First-principles data

compound	space group	case	theory	filled surface states above valence top [eV]	empty surface states below conduction bottom [eV]	tensile surface stress averaged over directions [N/m]
(111) cubic tungsten dinitride surface	Fd-3m	outermost layer half a plane of N, subsurface W	DFT-r2SCAN	0.30	0.48	-0.1